Simulation summary

With DFT (r2SCAN), we obtain for B2 IrGa a net moment of 0.00 μB/atom. With r²SCAN+U, we obtain for LaY15Mo16O48 (Cm) a net moment of 0.00 μB/atom. With DFT (r2SCAN), we obtain for the (21-1) surface of HfZr4O (C2/c) a work function of 3.31 eV. Calculations on the (001) surface plane of PuTa2Ru3 (P4/mmm, No. 123) with DFT (r2SCAN) yield a surface energy of 1.85 J/m2. With DFT (r2SCAN), we obtain for the (111) surface of Sc2Co5GaB2 (P4/mbm) a surface energy of 2.50 J/m2. With DFT (r2SCAN), we obtain for HfNbC (P4/nmm, No. 129) a volume of 14.9 Å³/atom. Calculations on NaInGeSe4 (P2_1/c, No. 14) with r²SCAN+rVV10, without spin-orbit coupling, averaged at 300 K, over all directions yield a mean hole mass of 2.52 mₑ. Calculations on the Ag interstitial in ordered Ge0.5Si0.5O2 (P3_121, No. 152) with r²SCAN, against HSE06's band edges yield a defect's donor level, below the conduction-band bottom of 1.94 eV, a defect's acceptor level, above the valence-band top of 4.56 eV and a defect's deepest level, from the nearer band edge of 1.94 eV. With DFT (r2SCAN), we obtain for TiPd2Be (P4/mmm) a bulk modulus of 177 GPa. With DFT (r2SCAN), we obtain for Sc3Fe3InGa8 (Pm-3m) an energy of formation of -0.40 eV/atom. Calculations on PaAs (Fm-3m) with r²SCAN+rVV10 yield a volume of 23.9 Å³/atom. With DFT (r2SCAN), we obtain for Sc5Zr3N8 (R-3m, No. 166) an elongation of the equilibrium shape of 1, a flatness of the equilibrium shape of 1, a share of the equilibrium shape on its main form of face of 100 %, a mean surface energy of the equilibrium shape of 1.51 J/m² and a formation energy of a 5 nm particle of -1.970 eV per atom. Calculations on Cd2ZnS3 (Imm2) with HSE06+D3 yield a volume of 22.6 Å³/atom. With r²SCAN+rVV10, we obtain for a neutral S vacancy in Ca2In2S5 (P-3m1) (S-rich) a defect formation energy of 1.92 eV. With DFT (r2SCAN), we obtain for parkerite-type Rh3Bi2S2 a surface energy of the lowest termination of the easiest face of 0.20 J/m² and a work function of the lowest termination of the easiest face of 4.56 eV. With DFT (r2SCAN), we obtain for Ag2CdSiSe2S2 (C2, No. 5) a shear modulus of 16 GPa and a Young's modulus of 43 GPa. With r²SCAN+U, we obtain for Pb8Ti8O23 (Pm, No. 6) a shear modulus of 37 GPa and a Young's modulus of 93 GPa. With DFT (r2SCAN), we obtain for Gd2NiRu3 (P6_3/mmc, No. 194) a shear modulus of 42 GPa and a Young's modulus of 115 GPa. With r²SCAN+rVV10, we obtain for VTeS (R3m) a volume of 21.3 Å³/atom. Calculations on the (100) surface of TiNb2 (C2/m) with DFT (r2SCAN) yield a work function of 4.38 eV. Calculations on ordered In0.25Ga0.75N (Cm, No. 8) with hybrid DFT (HSE06) yield an energy of formation of -0.35 eV/atom. With r²SCAN+rVV10, we obtain for the (010) surface plane of olivine-type LiScSiO4 (remark: about 0.7 eV less on a face of like energy) a semilocal electron affinity of 1.92 eV and a semilocal ionisation energy of 7.22 eV. With DFT (r2SCAN), we obtain for the (100) surface of MgCu2 (Fd-3m) a surface energy of 1.43 J/m2. Calculations on the C interstitial in Co5Ga (C2/m, No. 12) with DFT (r2SCAN) yield a binding energy of one added C atom of -1.09 eV, a volume that one added C atom takes up of 2.8 Å³ and a change of the cell's net moment with one C atom added of -2.87 μB.